Tersoff (force field) run on ordered Ge₀.₂₅Si₀.₇₅ [P2/m, no. 10], -0.8% biaxial strain parallel to (100) finished: average volume per atom = 20.4 A^3/atom
revPBE run on MoSSe, sheet (remark: doubtful) finished: ionization potential (IP) = 5.15 eV
HSE06@PBE run on β-GaS [P63/mmc], -1.5% uniaxial strain along [1-100] finished: computed band gap = 2.18 eV [experiment: unstrained GaS (P63/mmc): band gap 2.5 eV]
DFT-PBE run on B1 gallium nitride finished: a = 4.268 Å, D_calc = 7.152 g/cm^3, average nearest-neighbour interatomic distance = 2.134 Å, shortest N nearest-neighbour distance = 2.134 Å, longest N–neighbour distance in the first coordination sphere = 2.134 Å [experiment: GaN (wurtzite, P63mc): density 6.15 g/cm³ (300 K)]